{"formula": "InGaN2", "sg": "R3m", "case": "-1.2% biaxial strain in the (0001) plane", "xc": "PET-MAD-S 1.6 (machine-learned potential)", "E_strain [meV atom⁻¹]": 4.152, "mean in-plane stress σ∥ (positive = tensile) [GPa]": -4.149}
{"formula": "Ba2SrTi3O9", "sg": "Amm2", "case": "-0.75% uniaxial strain along [100]", "xc": "rigid-ion Morse (force field)", "remark": "doubtful", "E_strain [meV atom⁻¹]": 0.321, "uniaxial normal stress (compression negative) [GPa]": -1.106}